Calculations on LiAlSi2O6 [C222, No. 21] with r2SCAN+rVV10 yield a net magnetization of 0.00 μB per atom.
Calculations on Cs2Os2O9 [Cm] with r²SCAN yield an atomic volume of 24.4 Å3/atom.
With r2SCAN+U, we obtain for ScCrO3 [Pnma] a weak ferromagnetic magnetization μ_0M of 22.2 mT.
Calculations on RbCu2F6 [I4_1/amd, No. 141] with r²SCAN yield a formation energy per atom of -2.11 eV atom⁻¹.
With r²SCAN, we obtain for Zr3Pt3BeSi2 [P-62m] (no spin) a compression modulus of 193 GPa.
With r²SCAN, we obtain for LiHo(CN2)2 [C2/m, No. 12] (remark: 4f levels left out) a computed Eg (direct) of 3.64 eV.
Calculations on SrMg2Bi2 [P-3m1] with HSEsol yield an atomic volume of 31.2 Å3/atom.
Calculations on EuHfO3 [R-3c, No. 167] with r²SCAN yield a net magnetization of 1.40 μB per atom.
Calculations on CoF4 [I4_1md, No. 109] with r2SCAN+U yield an atomic volume of 10.9 Å3/atom.
With HSE, we obtain for RbAgBr3Cl [C2, No. 5] a computed bandgap energy of 1.51 eV.
With r2SCAN+rVV10, we obtain for Ta4Ni5Ge5 [I-4, No. 82] a theoretical density of 10.22 g cm⁻³, an energy relative to competing phases of 99 meV per atom and an E_coh of 5.94 eV atom⁻¹.
Calculations on LiMnN [P4/nmm] with r2SCAN+rVV10 yield a net magnetization of 0.00 μB per atom.
Calculations on CuTaS2 [P6_3mc, No. 186] with r2SCAN+rVV10 yield a net magnetization of 0.00 μB per atom.
With PBEsol+DMFT at 600 K with a fixed double counting, paramagnetic, we obtain for Cs2NiFeO4 [I-4] (double counting: fixed, kelvin: 600) a largest screened local moment along one axis from paramagnetic DMFT of 3.5 Bohr magnetons and a maximum DMFT instantaneous local moment √⟨m_z²⟩ of 3.66 Bohr magnetons.
Calculations on LiLaSi [I4_1md, No. 109] with r²SCAN yield a compression modulus of 53 GPa.
Calculations on MoSi2N4 [P63/mmc] with HSE yield a computed bandgap energy of 2.24 eV. Experimentally, MoSi2N4 (P-6m2) has a band gap of 1.94 eV (film, 2D layer grown by CVD).
Calculations on Ca2PdSb [Cmcm, No. 63] (spin polarisation off) with r2SCAN+rVV10 yield an atomic volume of 29.8 Å3/atom.
Calculations on Hg3Se2Br2 [I2_13, No. 199] with r2SCAN+rVV10 yield a net magnetization of 0.00 μB per atom.
Calculations on Li4Ca2CuN3 [Cmmm, No. 65] with HSE yield an atomic volume of 13.5 Å3/atom.
Calculations on FeAsSe [P2_1/c, No. 14] with GGA-PBEsol yield a computed Eg (direct) of 0.65 eV. Experimentally, it has a band gap of 0.6 eV (arsenopyrite type, ceramic, thermal gap, from data at 600-900 K, resistivity versus temperature).
Calculations on Sr2CdUO6 [P2_1/c, No. 14] with PET-OMat corrected by r2SCAN, by classical dynamics at 300 K yield a linear thermal expansion coefficient at room temperature from molecular dynamics with a DFT-corrected potential of 11.4 ppm/K.
Calculations on ThOs2Ge2 [P4/nmm, No. 129] with r²SCAN yield a net magnetization of 0.00 μB per atom.
Calculations on Mn2AlOsO6 [R3, No. 146] with r2SCAN+U yield an atomic volume of 10.6 Å3/atom.
Calculations on Sr3Ni3MoF24 [R3m, No. 160] (spin polarisation off) with r²SCAN yield a formation energy per atom of -2.64 eV atom⁻¹.